DFT results

Formula, Case, Functional, Remark, E_TS relative to neutral site + HCl(g) [eV]
O vacancy near the interface of monoclinic HfO2 with its (001) face on amorphous SiO2, "2.2 Å into the amorphous SiO2 from interface 1, total charge 0, reaction: among the atoms of Si-Si + HCl, a step that breaks Si-Si and Cl-H and forms Hf-Cl, Hf-O, Si-Cl, Si-O and Si-H", r²SCAN+rVV10, one path at one site in one model; a more direct path may be much lower; HSE06 and r2SCAN have different tops; r2SCAN's zero-point terms may not suit the hybrids; not checked against measurements, 0.81